DFT results

SnZrNb2S8 in #156, Pb on the Sn site (Pb_Sn), substituted fraction x = 1/4
functional: vdW-DF2
density of states within about 0.4 eV of the Fermi level: 0.375 states/eV per atom

CsRbSrSe2O8 in R3m
functional: mBEEF
electron effective mass: 0.56 m_e

Ru2PtGa3 (100) surface in #65, film thickness 8.4 Å
functional: r2SCAN meta-GGA
computed band gap: 0.00 eV

In2Ga3P2Sb3 in Cm
functional: DFT (PBEsol)
volume: 27.0 Å³/atom

Ti3Pt2NiGe3 in #156
functional: DFT (PBEsol)
hole mass (harmonic mean over directions): 0.828 m_e
shear modulus (Hill average): 69.45 GPa
Young's modulus (Hill average): 182.5 GPa
elastic constant C11: 262.1 GPa
elastic constant C12: 118.3 GPa

CuAu2Te4 in #12, neutral B at an interstitial site (B_i), simulation box of 28 atoms
functional: HISS
density of states within about 0.4 eV of the Fermi level: 0.372 states/eV per atom

HgZn2SeTe2 in #119, neutral Zn vacancy (V_Zn), relative to the pure elements, supercell of 30 atoms
functional: LAK
remark: doubtful: it includes the strain energy of another functional's geometry
formation energy: 2.22 eV

SrAu6Ga2 in #12, neutral Sr vacancy (V_Sr), relative to the pure elements, supercell of 36 atoms
functional: PET-OMat-S (machine-learned potential)
formation energy: 3.33 eV

Ba2Pd6CuP (11-20) surface in #166, film thickness 10.2 Å
functional: r2SCAN meta-GGA
work function: 3.62 eV

L12 Mn3Pt in Pm-3m, Sn substituting for Pt, 25% Sn
functional: r2SCAN meta-GGA
density of states within about 0.4 eV of the Fermi level: 0.570 states/eV per atom
spin polarisation near the Fermi level: -43.49 %
net spin moment of the cell: 48.16 μB
largest spin moment on one atom: 3.996 μB

CaLa2CBi in #123, neutral Bi vacancy (V_Bi), relative to the pure elements, supercell of 30 atoms
functional: r2SCAN meta-GGA
formation energy: 4.34 eV

RbNaCdO2 in #15
functional: r2SCAN+D3(BJ)-ATM
volume: 17.7 Å³/atom

Fe4Pt5Ni (101) surface in #123, film thickness 10.6 Å
functional: DFT (PBEsol)
magnetic moment: 1.45 μB/atom

TiNi2Si6 in #164, Sc on the Ti site (Sc_Ti), substituted fraction x = 1/4
functional: r2SCAN meta-GGA
density of states within about 0.4 eV of the Fermi level: 0.302 states/eV per atom

Mo2V2S3Se5 in Pm, Nb substituting for Mo (next to 4 S and 2 Se), 1 in 4
functional: r2SCAN+rVV10
spin polarisation near the Fermi level: -19.95 %
largest spin moment on one atom: 0.902 μB

Cr6AlP in #200, neutral Cr on the Al site (Cr_Al), simulation box of 32 atoms
functional: r2SCAN meta-GGA
density of states within about 0.4 eV of the Fermi level: 0.748 states/eV per atom